r2SCAN+rVV10 gives a 2-atom Re cluster on bare distorted cubic TaN(100) (lowest form found, unreacted with the surface) (remark: this method missed its lab check; rests on an intact structure that is metastable against reacting with the surface; the slab's magnetism may be an artefact; a soft, vacancy-free slab, unlike the real crystal) a binding energy per atom against isolated adatoms (positive if bound) of 0.71 eV, an energy to detach one atom as an isolated adatom of 1.43 eV, an energy per atom relative to the bulk metal of 3.00 eV and a binding energy per atom against free atoms (positive if bound) of 4.96 eV.
r2SCAN+rVV10 predicts that Co_2/β-Si3N4(10-10) with surface NH2 and NH densities of 4.5 and 4.5 nm⁻², respectively (lowest form found, unreacted with the surface) (remark: this method missed its lab check; may include a change of the surface itself) has a binding energy per atom against isolated adatoms (positive if bound) of 0.71 eV, an energy to detach one atom as an isolated adatom of 1.41 eV and a binding energy per atom against free atoms (positive if bound) of 2.08 eV.
rev-vdW-DF2 predicts that a 2-atom Ta cluster on monolayer MoTe2 (lowest form found, unreacted with the surface) (remark: the same calculation in r2SCAN+rVV10 missed its lab check; rests on an intact structure that is metastable against reacting with the surface; a cluster changed between flat and heaped in this method; the heaped form may be barely stable, or a saddle) has a binding energy per atom against isolated adatoms (positive if bound) of 1.46 eV and an energy to detach one atom as an isolated adatom of 2.93 eV.
r2SCAN+rVV10 predicts that a 2-atom Pd cluster on bare ZrN(100) (lowest form found, unreacted with the surface) (remark: this method missed its lab check) has a binding energy per atom against isolated adatoms (positive if bound) of 0.25 eV, an energy to detach one atom as an isolated adatom of 0.50 eV and a binding energy per atom against free atoms (positive if bound) of 3.72 eV.
r2SCAN+rVV10 gives a 2-atom W cluster on Si(100)-(2×1):Cl with one Cl on each dimer atom (lowest form found, including any reaction with the surface) (remark: this method missed its lab check; an atom lies within the surface; includes the cost of raising sunken adatoms to the surface; it reacts with the surface, and a lower structure may well be missing) a binding energy per atom against isolated adatoms (positive if bound) of 0.78 eV.
r2SCAN+rVV10 gives Nb_2 cluster on the clean α-Al2O3(0001) surface (lowest form found, unreacted with the surface) (remark: this method missed its lab check) a binding energy per atom against isolated adatoms (positive if bound) of 0.72 eV, an energy to detach one atom as an isolated adatom of 1.44 eV, an energy per atom relative to the bulk metal of 2.86 eV and a binding energy per atom against free atoms (positive if bound) of 3.90 eV.
r2SCAN+rVV10 gives an adsorbed In4 cluster on the basal plane of monolayer 1T-SnS2 (lowest form found, unreacted with the surface) (remark: this method missed its lab check) a binding energy per atom against isolated adatoms (positive if bound) of -0.14 eV, an energy to detach one atom as an isolated adatom of -0.20 eV, a binding energy per atom against free atoms (positive if bound) of 2.23 eV and an energy to split into adsorbed clusters of 2 and 2 atoms of -0.15 eV.
r2SCAN+rVV10 predicts that a 4-atom Au cluster on W(110), with half a layer of O in threefold hollows (2×1) (lowest form found, unreacted with the surface) (remark: this method missed its lab check; a larger cell may hold a lower, longer shape) has a binding energy per atom against isolated adatoms (positive if bound) of -0.01 eV, an energy to detach one atom as an isolated adatom of -0.50 eV, an energy per atom relative to the bulk metal of 0.34 eV, a binding energy per atom against free atoms (positive if bound) of 3.48 eV and an energy to split into adsorbed clusters of 2 and 2 atoms of -0.38 eV.
rev-vdW-DF2 gives a cluster of 3 Co atoms on adsorbate-free Ge(100) in the p(2×2) buckled-dimer reconstruction (lowest form found, including any reaction with the surface) (remark: the same calculation in r2SCAN+rVV10 missed its lab check; may include a change of the surface itself; an atom lies within the surface; includes the cost of raising sunken adatoms to the surface; it reacts with the surface, and a lower structure may well be missing) a binding energy per atom against isolated adatoms (positive if bound) of 0.08 eV.
rev-vdW-DF2 predicts that a 6-atom Ta cluster on bare GaN(10-10) (lowest form found, unreacted with the surface) (remark: the same calculation in r2SCAN+rVV10 missed its lab check; the intact adatom is only metastable; a larger cell may hold a lower, longer shape; rests on an intact structure that is metastable against reacting with the surface; the flat form isn't level) has a binding energy per atom against isolated adatoms (positive if bound) of 0.32 eV and an energy to detach one atom as an isolated adatom of 0.46 eV.
r2SCAN+rVV10 gives a supported Ni_4 cluster on bare RuO2(110) (lowest form found, unreacted with the surface) (remark: this method missed its lab check; the slab's magnetism may be an artefact) a binding energy per atom against isolated adatoms (positive if bound) of 0.59 eV, an energy per atom relative to the bulk metal of 0.89 eV and a binding energy per atom against free atoms (positive if bound) of 3.96 eV.
r2SCAN+rVV10 gives a 2-atom Co cluster on α-cristobalite SiO2(101) with 4.9 Si-H per nm² (lowest form found, unreacted with the surface) (remark: this method missed its lab check; rests on an intact structure that is metastable against reacting with the surface; the flat form may be barely stable, or a saddle) a binding energy per atom against isolated adatoms (positive if bound) of 1.16 eV, an energy to detach one atom as an isolated adatom of 2.32 eV and a binding energy per atom against free atoms (positive if bound) of 1.60 eV.
r2SCAN+rVV10 predicts that 3-atom palladium cluster on the (111) surface of iridium (lowest form found, unreacted with the surface) (remark: this method missed its lab check) has a binding energy per atom against isolated adatoms (positive if bound) of 0.18 eV, an energy to detach one atom as an isolated adatom of 0.36 eV and a binding energy per atom against free atoms (positive if bound) of 4.19 eV.
HSE06+D3(BJ)//r2SCAN+rVV10 predicts that Mg_6 on OH-covered monoclinic HfO2(-111) (terminal OH: 2.3 nm⁻², bridging OH: 2.3 nm⁻²) (lowest form found, unreacted with the surface) (remark: the same calculation in r2SCAN+rVV10 missed its lab check) has a binding energy per atom against isolated adatoms (positive if bound) of 0.42 eV, a binding energy per atom against free atoms (positive if bound) of 1.17 eV and an energy to split into adsorbed clusters of 4 and 2 atoms of 0.18 eV.
RPBE predicts that a 3-atom Mg cluster on Mo(110) (lowest form found, unreacted with the surface) (remark: the same calculation in r2SCAN+rVV10 missed its lab check) has a binding energy per atom against isolated adatoms (positive if bound) of 0.08 eV, an energy to detach one atom as an isolated adatom of 0.14 eV, an energy per atom relative to the bulk metal of -0.44 eV and a binding energy per atom against free atoms (positive if bound) of 1.77 eV.
RPBE gives Nb_5 on clean Ti-terminated TiN(111) (lowest form found, unreacted with the surface) (remark: the same calculation in r2SCAN+rVV10 missed its lab check; the program warned about an electronic state; the slab's magnetism may be an artefact) a binding energy per atom against isolated adatoms (positive if bound) of 0.77 eV and an energy to detach one atom as an isolated adatom of 0.84 eV.